{"compound": "a-GaZnO (Ga:Zn = 2:1)", "system": "O atom (bonded to 3 Ga and 1 Zn; to 2 Ga and 1 Zn without the defect; 3.60 Å from the defect) at interstitial H (charge -1; as a hydroxyl; nearest metals Ga at 2.2 Å, Ga at 2.2 Å, Zn at 2.4 Å, Ga at 2.9 Å and Ga at 3.1 Å)", "method": "LAK on r2SCAN geometries", "remark": "such values missed their lab check; a learned potential made the glass; metals trap two of the electrons; the sign means little, as η is near 1", "quadrupole coupling C_Q of ¹⁷O [MHz]": 1.93}